Calculated properties

When SiHCl3 adsorbed on p(2×2) asymmetric-dimer structure of clean Ge(100) (at a gas pressure of 10 Pa, in a 1.28 nm² simulation cell) is calculated with transition-state theory on HSE06-D3(BJ)//r²SCAN+rVV10 (remark: not checked against measurements), the log10 of the equilibrium fractional coverage of the molecular (non-dissociated) precursor state at 250 °C, ignoring its reactions is -6.2.
When an In atom (bonded to 5 O and 1 H; to 6 O without the defect; 2.37 Å from the defect) at an O vacancy holding one H (charge +1; as H on metal; the missing O was bonded to 4 In; nearest metals In at 2.2 Å, In at 2.3 Å, In at 2.4 Å, In at 2.5 Å and In at 3.7 Å) in a-InGaO (In:Ga = 1:1) is calculated with LAK on r²SCAN geometries (remark: such values missed their lab check, which had only other elements; a learned potential made the glass), the C_Q(¹¹⁵In) is 282 MHz.